Computed values

As1 Bi1 La2 in P4/mmm; r2SCAN+D4; volume: 33.1 Å³ per atom
Ga5 Ru1 U1 in P4/mmm; DFT-PBEsol; volume: 17.5 Å³ per atom
Au2 Ni1 in I4/mmm; DFT-r2SCAN (remark: doubtful: two programs disagree under PBEsol); refractive index at 193 nm: 1.488
Hf1 S4 Se2 Zr2 in Cm; rev-vdW-DF2 (remark: doubtful); electron effective mass: 0.55 electron masses
Pb3Zn4Se7 in Cm; DFT-PBEsol; hole mass (harmonic mean over directions): 0.766 m_e
F1 O1 P1 in P21, +2.4% strain applied along the [001] axis; DFT (LDA); electron effective mass: 1.32 electron masses
Cd1 Cl3 in C2; PET-OMAD-S (machine-learned potential); volume: 31.2 Å³ per atom
alpha-Fe, -0.8% strain applied along the [111] axis; DFT-PBEsol; orbital moment of the most magnetic element: 0.043 μB; energy relative to the unstrained cell: 0.794 meV/atom; uniaxial stress, positive in tension: -2.901 GPa
Pb2 Sc6 Sn1 Zn6 in C2/m, pressure: 6 GPa; DFT (LDA); density of states within about 0.4 eV of the Fermi level: 0.727 states/eV per atom
LaSc5SiSe3S2 in Cm; PET-OMat-S (machine-learned potential); bulk modulus: 78 GPa
Pt5Ru in Cmmm; DFT (LDA); density of states within about 0.2 eV of the Fermi level: 1.589 states/eV per atom
Mo3 Ru1 V4 in P4/mmm; OFR2; volume: 13.9 Å³ per atom
Co8 P8 Se3 Te5 in P1, -3% biaxial strain parallel to (001); DFT-PBEsol; volume: 14.8 Å³ per atom
Fe3As in Pm-3n; DFT-r2SCAN; magnetic moment: 1.99 μB per atom
wurtzite ZnTe, -2% strain applied along the [11-20] axis; GLLB-SC; electron effective mass: 0.10 electron masses; vs experiment: unstrained ZnTe (F-43m): electron mass = 0.12 m_e (average weighted mass)
Na2TaNbO6 in Imm2; AM05 (remark: doubtful: it includes the strain energy of another functional's geometry); formation energy: -2.60 eV per atom
ordered GaI0.5Br0.5 in C2/m; rev-vdW-DF2; hole mass (harmonic mean over directions): 0.109 m_e
As4 Ni2 Pd2 Ti1 Zr2 in Pm, +3% biaxial strain in (001), no Poisson relaxation; PET-OMat-S+D3(BJ) (machine-learned potential); energy relative to the unstrained cell: 26.53 meV/atom; mean in-plane stress, positive in tension: 8.092 GPa
Al1 Mn1 in Pm-3m, +1% biaxial strain parallel to (110); rSCAN; magnetic moment: 1.60 μB per atom
Cu6 Ge1 in R-3m; AM05; density of states within about 0.2 eV of the Fermi level: 0.286 states/eV per atom
Ag1 K5 O2 Pd1 in P4/mmm; DFT-r2SCAN; volume: 29.0 Å³ per atom
As1 Np1 Te1 in P4/nmm; WC; magnetic moment: 1.19 μB per atom
Ca4 Se1 Sr2 Te5 in C2/m, -1% strain applied along the [010] axis; HSE12s; theoretical band gap: 2.37 eV
Ba5Se4Te in I4/m; DFT-HSE06; theoretical band gap: 2.69 eV